SnPb2MgTe4 (P2/m) by HSE (remark: doubtful: it includes the strain energy of another functional's geometry) -> formation energy -0.53 eV per atom
SnGaInZnN4 (Pm) by optB88-vdW -> formation energy -0.14 eV per atom
TiWTa2C2 (Pm) by LAK (remark: doubtful: it includes the strain energy of another functional's geometry) -> formation energy -0.59 eV per atom
Au2Ag2CsRbP2 (C2) by r²SCAN -> formation energy -0.36 eV per atom
Zr3PtCu2Zn3 (P-62m) by PET-OMat-S (machine-learned potential) (remark: doubtful: it relaxed to a cell whose proportions differ from the given one's by over 8%) -> formation energy -0.42 eV per atom
Nb2SrO6 (Pbam) by HSE -> formation energy -2.95 eV per atom
InNi2Au3 (P-6m2) by PET-OMat-S (machine-learned potential) -> formation energy 0.11 eV per atom
TiTaSi2 (Amm2) by rev-vdW-DF2 -> formation energy -0.59 eV per atom
SnAl2ZnAs4 (I-42m) by GGA-PBEsol -> formation energy -0.29 eV per atom
Mn2Cd3SeTe4 (I-4m2) by PET-OMat-S+D3(BJ) (machine-learned potential) (remark: not the ground state) -> formation energy -0.29 eV per atom
CdCu2GeTe4 (I-42m) by r²SCAN -> formation energy -0.23 eV per atom
Ga2AgSc (Fm-3m) by r²SCAN -> formation energy -0.30 eV per atom
TaNb3As4O4 (Cm) by GGA-PBEsol -> formation energy -1.10 eV per atom
SnCdRb2Br6 (R3) by AM05 -> formation energy -1.38 eV per atom
ordered Sn0.75Si0.25 (Pmma) by HSE -> formation energy 0.11 eV per atom
VCo (Pm-3m) by RPA@PBEsol (remark: doubtful: it includes the strain energy of another functional's geometry) -> formation energy -0.10 eV per atom
Fe2Mn (Cmcm) by PET-OMat-S (machine-learned potential) -> formation energy 0.01 eV per atom
Ba3AsCl3 (Pm-3m) by N12 -> formation energy -1.95 eV per atom
Mo2VNb5 (C2) by PET-OMAD-S (machine-learned potential) -> formation energy -0.05 eV per atom
AlGa2B2N5 (Imm2) by LDA (remark: doubtful: it includes the strain energy of another functional's geometry) -> formation energy -0.97 eV per atom
Ga6AgPt (P-6m2) by PET-OMAD-S (machine-learned potential) (remark: doubtful: it relaxed to a cell whose proportions differ from the given one's by over 8%) -> formation energy -0.06 eV per atom
NbLaO4 (Cmc2_1) by rMS-RPBEl -> formation energy -3.00 eV per atom
ZnCdMg2Te4 (Amm2) by PET-OMAD-S (machine-learned potential) -> formation energy -0.59 eV per atom
Al2Ga2N3P (Cmm2) by HSE -> formation energy -0.70 eV per atom
Ba3Y (Cmmm) by r²SCAN -> formation energy 0.18 eV per atom
Mo2NbTi (Fm-3m) by LDA -> formation energy -0.12 eV per atom
SnAu6W (P4/mmm) by LAK (remark: doubtful: it includes the strain energy of another functional's geometry) -> formation energy 0.47 eV per atom
GaW2Ta (P4/mmm) by HSE -> formation energy 0.08 eV per atom
Ti3Ga2 (R-3m) by PET-OMat-S (machine-learned potential) -> formation energy -0.36 eV per atom
Ta2Sr2O7 (C2/m) by HSE -> formation energy -3.08 eV per atom
hexagonal La2O3 (P-3m1) by GGA-PBEsol -> formation energy -3.49 eV per atom [experiment: formation enthalpy = -1793.7 kJ/mol (A-type, 298 K)]
In2SMoO8 (Cmmm) by r²SCAN -> formation energy -1.45 eV per atom